formula, case, method, fractional contribution of the defect's beryllium atom to the kinetic energy of the mode, "modal KE fraction (N neighbour, 1.67 Å from defect Be)", "modal KE fraction (N neighbour, 1.70 Å from defect Be)", "modal KE fraction (N neighbour, 1.71 Å from defect Be)", inclination to the c axis of the motion of the beryllium atom in the defect [°]
gallium nitride (GaN), "(Be_Ga–Sc_Ga) defect complex, charge 0, Cs symmetry, local vibrational mode: the highest of 5", r²SCAN, 0.57, 0.19, 0.06, 0.04, 18